Compound & Space group & System & Theory & Remark & Result \\
\hline
Cu in fcc Rh: grain-boundary diffusion, Σ9 (221)[1-10] symmetric tilt & - & - & GGA-PBEsol & the same calculation in r2SCAN missed its lab check & solute segregation energy from the preferred site in bulk rhodium (negative for binding) -0.14 eV \\
an O vacancy near the interface of amorphous Al2O3 on amorphous SiO2 & - & 1.2 Å into the amorphous Al2O3 from interface 1 & TASK & one site in one model; a metastable level in HSE06; the defect moves or rebonds away from this site; the same calculation in HSE06 missed its lab check & (0/-1) charge transition level above the a-Al2O3 VBM 3.98 eV; (-1/-2) charge transition level above the a-Al2O3 VBM 4.50 eV \\
clean β-Si3N4(0001) surface & - & surface N atom (bonded to 2 Si, and to C of the adsorbate; 0.2 Å below the adsorbate-free surface's top heavy atom) beside reacted octafluorocyclobutane (split into C4F5 (on N and Si) and 3 × F (on Si)), surface coverage 0.67 nm⁻² & r²SCAN ΔSCF on r²SCAN+rVV10 geometries & its lab check passed, but had no case like this; the surface is metastable, as it has a lower form; other products may be lower & BE(N 1s) relative to E_vac of the surface prior to adsorption (single-line experimental calibration) 404.12 eV; XPS chemical shift of N 1s from the substrate component 1.49 eV; N 1s CLS in the initial-state approximation, relative to the substrate peak 1.22 eV; final-state contribution to the N 1s core-level shift relative to the substrate peak 0.27 eV \\
single Mn adatom at an A step (with a square microfacet) of Pd(111) & - & - & transition-state theory on RPBE with PBEsol's prefactor & the same calculation in r2SCAN+rVV10 missed its lab check on barriers; the slab's magnetism may be an artefact & hopping rate per path for step descent at 25 °C 5400 s⁻¹; hopping rate per path for step descent at 100 °C 290000 s⁻¹; hopping rate per path for step descent at 250 °C 2.7e+07 s⁻¹; hopping rate per path for step descent at 400 °C 3.4e+08 s⁻¹ \\
amorphous In-Ga-Zn oxide (In:Ga:Zn = 5:1:6) & - & Zn atom (bonded to 4 O at 1.93 to 2.04 Å), defect-free, quenched sample 5 & LAK on r²SCAN geometries & such values missed their lab check; a learned potential made the glass & ⁶⁷Zn quadrupolar coupling constant C_Q -16.1 MHz \\
a single Pd adatom on Mo(110), with half a layer of O in threefold hollows (2×1) & - & including any reaction with the surface & GGA-PBEsol & the same calculation in r2SCAN+rVV10 missed its lab check; it reacts with the surface, and a lower structure may well be missing & energy required to remove the adatom from the surface to vacuum as a free atom 3.94 eV \\
hexagonal ZnO & P63mc, no. 186 & wurtzite phase, under uniaxial tensile stress in the [10-11] direction & r²SCAN & not checked against measurements & engineering strain at the peak of the tensile stress–strain curve 20 % \\
amorphous In-Zn-O with In:Zn = 5:1 & - & O atom (of a hydroxyl; neighbours In at 2.22 Å (which has 6 O), In at 2.29 Å (5 O), In at 2.40 Å (6 O); H at 0.972 Å; 0.97 Å from the defect) at interstitial H (charge -1; as a hydroxyl; nearest metals Zn at 2.6 Å, In at 2.6 Å, In at 2.7 Å, In at 2.8 Å and In at 2.8 Å) & r²SCAN ΔSCF & a learned potential made the glass; it may ionize in a larger cell; metals trap two of the electrons, and in HSE06 such forms are almost never as stable as charge +1; includes a lasting rearrangement of the glass; without the cell's charged background, about 0.2 eV higher per unit of positive charge & core-electron binding energy shift ΔCEBE of O 1s from the O mean in the defect-free film 1.31 eV \\
CH3NC(CH3)NCH2 on the Ni/Si-terminated NiSi(010) surface (b < a < c setting) & - & - & rev-vdW-DF2 & this method missed its lab check on binding energies & ΔG_ads (harmonic approximation, 200 °C, 10 Pa) -2.25 eV; ΔG_ads (harmonic approximation, 300 °C, 10 Pa) -1.93 eV; ΔG_ads (harmonic approximation, 400 °C, 10 Pa) -1.61 eV \\
amorphous In-Ga-O with In:Ga = 1:2 & - & O atom (bonded to 2 In and 1 Ga; 2.52 Å from the defect) at an O vacancy with two H 3.5 and 4.1 Å away (charge 0; as two H on metals; the missing O was bonded to 1 In and 2 Ga; the metals nearest to the vacant site are Ga at 2.0 Å, In at 2.0 Å, Ga at 2.3 Å, In at 3.0 Å and In at 3.5 Å) & r²SCAN & not checked against measurements; a learned potential made the glass; with the core hole its sign may differ & ΔE_B(O 1s, initial state) with respect to the pristine-film O average -0.17 eV; ΔE_B(O 1s, initial state) with respect to the same site in the defect-free cell -0.03 eV \\
cubic MgO & Fm-3m, no. 225 & N-F pair (NO–FO), charge 0, atom: N with 6 Mg at 2.04 to 2.08 Å, part of the defect & r²SCAN & - & ground-state q_Bader(N) -2.30 e \\
4H-SiC & - & Ti-F pair (TiSi–FC), ground-state configuration in each charge state & HSE & not checked against measurements & minimum eigenvalue of the elastic dipole tensor P(q = +1), electron chemical potential at the VBM (positive for a defect that expands the host) 1.7 eV; elastic dipole tensor, middle principal component, q = +1, E_F at VBM, positive if the defect expands the lattice 8.6 eV; largest eigenvalue of the defect force-dipole tensor at charge +1, with the Fermi level at the valence band edge (positive when the defect expands the lattice) 21.1 eV \\
amorphous In-Ga-Zn-O (In:Ga:Zn = 1:4:1) & - & Zn atom (bonded to 4 O; to 5 O without the defect; 2.71 Å from the defect) at an O vacancy holding one H (charge +1; as H on metal; the missing O was bonded to 2 Ga and 1 Zn; nearest metals Ga at 1.7 Å, Ga at 2.2 Å, Zn at 2.7 Å, Ga at 2.9 Å and Ga at 3.5 Å) & HSE06 on r²SCAN geometries & such values missed their lab check; a learned potential made the glass & ⁶⁷Zn quadrupolar coupling constant C_Q 27.0 MHz \\
monoclinic Al7BN8 & Cm, no. 8 & Zn interstitial (Zn_i), chemically ordered alloy & HSE & the guest may have taken a host atom's site; this charge state isn't settled & d_NN(Zn–N) at q = 0 1.95 Å \\
GaF3(01-12) (6-fold coordinated site) & - & reaction Ga* + F* + HBr(g) → GaBr* + HF(g) at a top Ga atom (originally bonded to 6 F), cell area 2.01 nm² & RPBE//r²SCAN+rVV10 & not checked against measurements & reaction energy for uptake of the ligand -0.21 eV \\
the aqueous cleavage of the Si-O bond of Si(OSiH3)(OH)2-OSiH3 (a cluster model of SiO2) by HF2⁻ & - & 2 further explicit waters, etchant at 1 mol/L, associative path & ωB97M-V/SMD//B3LYP-D4 & this method missed its lab check & Gibbs free energy of association of the separated reactants into the reactant complex at 25 °C 11.4 kJ mol⁻¹; ΔG of TS1 for Si-F bond formation at 25 °C with respect to the separate reactants 43.3 kJ mol⁻¹; ΔG for forming the first intermediate, an adduct, from the separate reactants at 25 °C 31.7 kJ mol⁻¹; Gibbs free energy of the second intermediate (adduct) relative to the separated reactants at 25 °C 34.3 kJ mol⁻¹; G(TS3, Si-O breaking) − ΣG(isolated reactants) at 25 °C 37.3 kJ mol⁻¹; G(product complex) − G(separated reactants) at 25 °C 13.5 kJ mol⁻¹ \\
reaction 1/2 [ScI3]2(g) + 7/2 Si2Cl6(g) → ScSi(s) + 3 SiCl4(g) + 3 SiCl3I(g) & - & - & ωB97M-V with measured sublimation enthalpies and rev-vdW-DF2's formation energy of the solid & this method missed its lab check & ΔH(298 K) of reaction 0.51 eV \\
individual Zn adatom on a bare (-111)-oriented monoclinic HfO2 substrate & - & - & transition-state theory on HSE06//r²SCAN+rVV10 with r²SCAN+rVV10's prefactor & the same calculation in r2SCAN+rVV10 missed its lab check on barriers & single-path hopping rate in the second most favourable direction at 25 °C 3.9e+11 s⁻¹; single-path hopping rate in the second most favourable direction at 100 °C 8.9e+11 s⁻¹ \\
amorphous Ga-Zn-O with Ga:Zn = 1:2 & - & O atom (bonded to 1 Ga and 2 Zn; 2.80 Å from the defect) at interstitial H (charge -1; as H on metal; nearest metals Zn at 1.6 Å, Zn at 2.0 Å, Zn at 2.7 Å, Zn at 2.9 Å and Zn at 3.0 Å) & r²SCAN & such values missed their lab check; a learned potential made the glass; usually not the lowest form at this charge; includes a lasting rearrangement of the glass & oxygen-17 quadrupolar coupling C_Q 5.49 MHz; asymmetry parameter η of the electric field gradient tensor 0.16 \\
non-crystalline Ga2O3 & - & O atom (bonded to 3 Ga; 3.24 Å from the defect) at an O vacancy (charge +2; the missing O was bonded to 3 Ga; nearest metals Ga at 2.4 Å, Ga at 2.5 Å, Ga at 2.7 Å, Ga at 3.1 Å and Ga at 3.7 Å) & r²SCAN & not checked against measurements; a learned potential made the glass; includes a lasting rearrangement of the glass; without the cell's charged background, about 0.2 eV higher per unit of positive charge; with the core hole its sign may differ & ΔE_B(O 1s, initial state) with respect to the pristine-film O average 0.75 eV; ΔE_B(O 1s, initial state) with respect to the same site in the defect-free cell 0.33 eV \\
amorphous In-Ga-Zn oxide (In:Ga:Zn = 2:1:2) & - & Zn atom (bonded to 4 O; 3.78 Å from the defect) at interstitial H (charge -1; as H on metal; nearest metals Zn at 1.6 Å, Ga at 2.9 Å, In at 3.0 Å, Zn at 3.0 Å and In at 3.5 Å) & r²SCAN & such values missed their lab check; a learned potential made the glass; usually not the lowest form at this charge & ⁶⁷Zn quadrupolar coupling constant C_Q -20.4 MHz; asymmetry parameter η of the electric field gradient tensor 0.29 \\
amorphous In-Ga-Zn-O (In:Ga:Zn = 3:1:1) & - & In atom (bonded to 6 O; 3.45 Å from the defect) at interstitial H (charge -1; as H on metal; nearest metals Ga at 1.8 Å, In at 1.9 Å, Zn at 3.0 Å, In at 3.4 Å and In at 3.4 Å) & r²SCAN & such values missed their lab check, which had only other elements; a learned potential made the glass; usually not the lowest form at this charge & C_Q(¹¹⁵In) 165 MHz; asymmetry parameter η of the electric field gradient tensor 0.51 \\
2H-MoS2 & - & Nb-N pair (NbMo–NS), 2H polytype, at the measured lattice, charge -1, Cs symmetry, local vibrational mode: the 4th highest of 4, mostly of atoms other than the defect's N, in a phonon gap & r²SCAN & - & mode KE fraction on one Nb (2.03 Å from defect N) 0.22; mode KE fraction on one Mo (2.00 Å from defect N) 0.20; mode KE fraction on one Mo (2.01 Å from defect N) 0.18 \\
(0001)-oriented α-Al2O3 with a hydroxylated surface (15.3 bridging OH sites/nm²) & - & band of the antisymmetric Si-C stretch of CH3 bonded to Si (mixed with the rock of CH3 bonded to Si; one mode per cell) at the reacting site after the step O-H* + SiMe2(NMe2)2 → O-SiMe2(NMe2)* + HNMe2, simulation cell of 1.4 nm² & GGA-PBEsol & such values missed their lab check in r2SCAN+rVV10; the product may have lower forms & harmonic frequency 644 cm-1 \\